Computed values

Task: estimate the PBE result for a neutral missing rhodium atom in RuRh (space group R-3m, rhombohedral) (in the ruthenium-rich limit, using a cell of 32 atoms).
Answer: E$_f$ 2.53 eV

Task: estimate the PBE+D3(BJ) result for a neutral Zn vacancy (next to 4 Se) in Zn3SSe2 (space group P63mc) (36-atom cell, from the pure elements).
Answer: E$_f$ 3.16 eV

Q: What does PBE give for a neutral bismuth antisite on the germanium site in a sheet of GeBi$_2$Te$_4$ (biaxial strain ε$_∥$ = +1%, cell size 28 atoms, pure-element references) (remark: doubtful: it includes the strain energy of another functional's geometry)?
A: The E$_f$ is 0.11 eV.

Q: What does PBEsol give for a neutral N vacancy in HfZrN2 (space group R-3m) (28-atom cell, from the pure elements)?
A: The E$_f$ is 3.56 eV.

Task: estimate the PBE result for the neutral nitrogen self-interstitial in B1 ScN (in the scandium-rich limit, using a cell of 54 atoms) (remark: doubtful: it includes the strain energy of another functional's geometry).
Answer: E$_f$ 7.98 eV

Task: estimate the r2SCAN result for a neutral missing sulfur atom (site 2 of 4) in KInP$_2$S$_7$ (space group C2, monoclinic) (33-atom supercell, referenced to the pure elements) (remark: doubtful: it includes the strain energy of another functional's geometry).
Answer: E$_f$ 1.31 eV

Q: What does PBE+D3(BJ) give for a neutral Pt vacancy (next to 6 Se) in Pt3TeSe5 (space group Cm) (27-atom cell, from the pure elements) (remark: doubtful: the cell, or its vacuum, may be too small for this result)?
A: The E$_f$ is 2.20 eV.

Q: What does PET-MAD-S 1.6 (machine-learned potential) give for a neutral missing nitrogen atom (5-fold site) in Ta$_4$N$_5$ (space group I4/m, tetragonal) (in the tantalum-rich limit, using a cell of 36 atoms)?
A: The E$_f$ is 0.12 eV.

Q: What does PET-OMat-S (machine-learned potential) give for a neutral missing iridium atom (8-fold site) in Mg$_2$Ir$_4$GaSb (space group R-3m, rhombohedral) (32-atom supercell, referenced to the pure elements)?
A: The E$_f$ is 0.30 eV.

Task: estimate the vdW-DF-C09 result for a neutral Ni vacancy in RuNiGe4 (space group R-3m) (24-atom cell, from the pure elements) (remark: doubtful: it includes the strain energy of another functional's geometry).
Answer: E$_f$ 0.89 eV

Q: What does PBEsol give for a neutral tin antisite on the niobium site in cubic Nb$_3$Sn (in the tin-rich limit, using a cell of 32 atoms)?
A: The E$_f$ is -0.08 eV.

Q: What does PBEsol give for a neutral Mg vacancy in antifluorite Mg2Sn (space group Fm-3m) (24-atom cell, Sn-rich) (remark: doubtful)?
A: The E$_f$ is 0.98 eV.

Task: estimate the r2SCAN result for the neutral carbon interstitial in Cu3Au-type PdAu$_3$ (in the palladium-rich limit, using a cell of 32 atoms) (remark: doubtful: it includes the strain energy of another functional's geometry).
Answer: E$_f$ 2.78 eV

Q: What does WC give for a neutral cobalt antisite on the vanadium site in VCoSi (space group F-43m, cubic) (24-atom supercell, referenced to the pure elements) (remark: doubtful: it includes the strain energy of another functional's geometry)?
A: The E$_f$ is 2.46 eV.

Q: What does PBE give for a neutral silver antisite on the cadmium site in Ag$_3$Cd (space group P6$_3$/mmc, hexagonal) (in the silver-rich limit, using a cell of 24 atoms) (remark: doubtful: it includes the strain energy of another functional's geometry)?
A: The E$_f$ is -0.06 eV.

Task: estimate the SevenNet-l3i5+D3(BJ) (machine-learned potential) result for a neutral Hg-on-Cd antisite (site 2 of 4) in Cd4Hg2S3Se3 (space group P3m1) (36-atom cell, from the pure elements).
Answer: E$_f$ 0.83 eV

Task: estimate the SevenNet-0+D3(BJ) (machine-learned potential) result for a neutral missing cesium atom (next to 4 Br, 6 Cs and 4 I) in Cs$_3$BrI$_2$ (space group Cmmm, orthorhombic) (24-atom supercell, referenced to the pure elements).
Answer: E$_f$ 2.80 eV

Q: What does PBEsol give for a neutral Vac_{Cd} center (next to 3 S and 1 Se) in Cd3SSeTe (space group P3m1, #156) (24-atom host supercell, chemical potentials taken from the elemental phases)?
A: The E$_f$ is 3.00 eV.

Q: What does SevenNet-0+D3(BJ) (machine-learned potential) give for a neutral missing oxygen atom (site 3 of 3) in KLaTi$_2$O$_6$ (space group Amm2, orthorhombic) (30-atom supercell, referenced to the pure elements)?
A: The E$_f$ is 4.48 eV.

Q: What does PBE give for a neutral selenium antisite on the antimony site (site 1 of 4) in Sb$_4$SeTe$_5$ (space group P1, triclinic) (30-atom supercell, referenced to the pure elements)?
A: The E$_f$ is 1.15 eV.

Q: What does rev-vdW-DF2 give for a neutral missing selenium atom (next to 3 Ge and 3 Sb) in a sheet of Ge$_2$Sb$_2$Se$_5$ (36-atom supercell, referenced to the pure elements)?
A: The E$_f$ is 2.05 eV.

Q: What does LDA give for a neutral missing bismuth atom in rhombohedral perovskite BiAlO$_3$ (40-atom supercell, referenced to the pure elements) (remark: doubtful: it includes the strain energy of another functional's geometry)?
A: The E$_f$ is 6.04 eV.

Task: estimate the r2SCAN result for a neutral missing tellurium atom (site 4 of 4) in WMo$_3$Te$_8$ (space group Imm2, orthorhombic) (24-atom supercell, referenced to the pure elements) (remark: doubtful: it includes the strain energy of another functional's geometry).
Answer: E$_f$ 3.11 eV

Task: estimate the PET-OMat-S (machine-learned potential) result for the neutral niobium self-interstitial in Nb$_5$Se$_4$ (space group I4/m, tetragonal) (in the niobium-rich limit, using a cell of 27 atoms).
Answer: E$_f$ 2.64 eV

Task: estimate the AM05 result for a neutral gallium antisite on the indium site in InGaS$_3$ (space group R32, rhombohedral) (30-atom supercell, referenced to the pure elements) (remark: doubtful: it includes the strain energy of another functional's geometry).
Answer: E$_f$ 0.07 eV

Task: estimate the PBEsol result for a neutral In-on-Ga antisite in In3GaN4 (space group P-43m) (32-atom cell, from the pure elements).
Answer: E$_f$ 1.06 eV

Task: estimate the PBE result for a neutral phosphorus antisite on the gallium site in wurtzite GaP (space group P6$_3$mc, hexagonal) (in the gallium-rich limit, using a cell of 36 atoms).
Answer: E$_f$ 3.46 eV

Q: What does PBEsol give for a neutral missing tellurium atom (site 2 of 5) in Ga$_7$Te$_{10}$ (space group R32, rhombohedral) (in the tellurium-rich limit, using a cell of 34 atoms)?
A: The E$_f$ is 0.99 eV.

Q: What does SevenNet-l3i5 (machine-learned potential) give for a neutral N interstitial in NiS (space group P-3m1) (36-atom cell, Ni-rich)?
A: The E$_f$ is 1.62 eV.

Q: What does PBE give for a neutral missing gallium atom in MgCdGa$_4$O$_8$ (space group F-43m, cubic) (28-atom supercell, referenced to the pure elements)?
A: The E$_f$ is 8.57 eV.

Q: What does PBE+D3(BJ) give for a neutral tungsten antisite on the molybdenum site (site 1 of 2) in W$_2$Mo$_2$S$_5$Se$_3$ (space group P3m1, trigonal) (36-atom supercell, referenced to the pure elements)?
A: The E$_f$ is 0.16 eV.

Q: What does PW91 give for a neutral missing titanium atom (site 3 of 3) in ZrTi$_3$O$_8$ (space group Cm, monoclinic) (36-atom supercell, referenced to the pure elements) (remark: doubtful: it includes the strain energy of another functional's geometry)?
A: The E$_f$ is 15.44 eV.